First-principles data

Compound & Symmetry & Case & Theory & Remark & Result \\
\hline
the gas-phase dissociative electron attachment e⁻ + IrCp(CO)(thf) → IrCp(CO)⁻ + THF & - & thf: tetrahydrofuran & r2SCAN-D4//ωB97X-D3(BJ) & not checked against measurements & 0 K thermochemical limit for the reaction -0.55 eV \\
single W adatom at a close-packed step of Nb(110) & - & - & transition-state theory on PBEsol & the same calculation in r2SCAN+rVV10 missed its lab check on barriers; the adatom is metastable, as it's lower once it enters or rearranges the surface; the prefactor is assumed, and may be tenfold off & step-down rate per path via exchange with a step-edge atom at 25 °C 3.3e+10 s⁻¹ \\
silicon & - & As–N defect pair (As_Si–N_i), net magnetization 1 μB (q = +1), 0 μB (q = 0) & DFT (r2SCAN) & one charge is never the lowest (negative U); one charge would lose its carrier to a band & total mass-weighted distortion ΔQ (+1/0) 2.23 amu^½ Å; largest single-atom relaxation between charge states +1 and 0 0.15 Å \\
4H-silicon carbide & P63mc, no. 186 & O–S defect pair (OC–SC), 4H polytype, charge +1, spin 1/2, on the hexagonal site of C and the hexagonal site of C, about C1 symmetry, nucleus: Si with 1 O at 1.81 Å and 3 C at 1.84 to 1.87 Å, with the most spin & DD-PBE0 on HSE06 geometries & probably depends on the cell's size; sensitive to the k-mesh & local spin population from Voronoi analysis 0.103 electrons \\
amorphous gallium zinc oxide with an atomic Ga:Zn ratio of 5:1 & - & O atom (bonded to 2 Ga and 1 Zn; 3.21 Å from the defect) at interstitial H (charge -1; as H on metal; nearest metals Ga at 1.7 Å, Ga at 1.8 Å, Ga at 2.8 Å, Ga at 3.0 Å and Ga at 3.6 Å) & DFT (r2SCAN) & such values missed their lab check; a learned potential made the glass; usually not the lowest form at this charge; includes a lasting rearrangement of the glass & ¹⁷O quadrupole coupling C_Q (eQV_zz/h) 6.25 MHz; EFG tensor asymmetry 0.57 \\
reaction Ru(cymene)(chd)* + O* → Ru(chd)* + cyclo[C(CH(CH3)2)CHCHC(CH3)(O)CHCH]* on Ru(10-15) precovered with 5.9 O per nm² & - & 1.69 nm² cell, chd: 1,3-cyclohexadiene, cymene: p-cymene & rev-vdW-DF2 & this method missed its lab check on clean surfaces' barriers; the layer rearranges into a higher form than its reference, and a lower one may exist; an adsorbate's ring lies on the surface, and has nearly left its metal; an adsorbed state may be short-lived; it may split as it lands; the search may have missed a lower arrangement of the layer; an earlier saddle may be higher & activation energy Ea (reference: reactants adsorbed separately) 2.08 eV \\
Ge4Se3S & P-1 & N on Se's site, an ordered alloy, on the 2i site with 3 Ge neighbours at a mean 2.56 Å, with the pure elements as reservoirs & r2SCAN+rVV10 with HSE06 band edges & not checked against measurements & formation energy ΔEf with the Fermi level at the center of the bandgap 1.32 eV; thermodynamically stable charge state at EF = E_VBM + Eg/2 -1 e \\
SiO2(101) (α-cristobalite, 4.9 single silanols/nm²) & - & band of the O-H stretch of OH bonded to Hf (one mode per cell) at the reacting site after the step Hf-O-H* + TiCl4 → Hf-O-TiCl3* + HCl (earlier: HfCl4 binds at O-H and loses Cl as HCl, then H2O replaces the grafted group's Cl with OH, releasing HCl (three times)), slab model with a cell area of 1.6 nm² & r2SCAN+rVV10 & such values missed their lab check in r2SCAN+rVV10; the product may have lower forms & wave number (harmonic) 3860 cm^-1; anharmonic frequency (Morse estimate) 3675 cm^-1; harmonic wavenumber after deuteration (H → D) 2812 cm^-1 \\
splitting of surface-bound Ti(CH3)Cl2 into surface-bound Ti(CH3)Cl and one chlorine adatom on the silicon/titanium-terminated (131) face of C54 TiSi2 (a-axis shortest, c-axis longest) & - & - & harmonic transition-state theory on rev-vdW-DF2 & this method missed its lab check on barriers & 200 °C forward rate constant, log10(k/s⁻¹) 4.2; 300 °C forward rate constant, log10(k/s⁻¹) 5.6; 400 °C forward rate constant, log10(k/s⁻¹) 6.6; common logarithm of the rate constant of the back reaction in s⁻¹ per site, at 300 °C and unit coverages 4.5 \\
aqueous-phase silicon–nitrogen bond hydrolysis assisted by H3PO4 in silicon nitride modeled as the Si(NH2)3-NHSiH3 cluster & - & extra explicit waters: 3, etchant: 1 M, mechanism: associative & r2SCAN-D4/SMD//B3LYP-D4 & this method missed its lab check & Gibbs free energy of the reactant complex relative to the separated reactants at 25 °C -20.8 kJ mol⁻¹; Gibbs energy change from the separated reactants to the first intermediate (adduct) at 25 °C -30.3 kJ mol⁻¹; ΔG(TS2, 2 H transfers) vs. separated reactants at 25 °C -27.6 kJ mol⁻¹; ΔG of the second intermediate vs. separated reactants (adduct, 25 °C) -73.9 kJ mol⁻¹; free energy of adduct intermediate IM3 with respect to the isolated reactants at 25 °C -49.9 kJ mol⁻¹ \\
amorphous indium gallium oxide with an atomic In:Ga ratio of 1:1 & - & O atom (bonded to 1 In and 2 Ga; 3.53 Å from the defect) at interstitial H (charge -1; as a hydroxyl; nearest metals Ga at 2.3 Å, Ga at 2.5 Å, In at 2.5 Å, In at 3.2 Å and In at 3.2 Å) & HSE06 on r2SCAN geometries & such values missed their lab check; a learned potential made the glass; metals trap two of the electrons, and in HSE06 such forms are almost never as stable as charge +1; includes a lasting rearrangement of the glass; the sign means little, as η is near 1 & ¹⁷O quadrupole coupling C_Q (eQV_zz/h) 5.97 MHz \\
layered hexagonal (held flat) AlN with Ca on 16.7% of the cation sites and Ti on 16.7% of the cation sites & - & clamped to the wurtzite phase's (0001) plane at +2% biaxial strain, one quasi-random Al32Ca8Ti8N48 cell & r2SCAN+rVV10 & not checked against measurements & unit-cell parameter a 3.315 Å; unit-cell dimension along the c axis 4.453 Å \\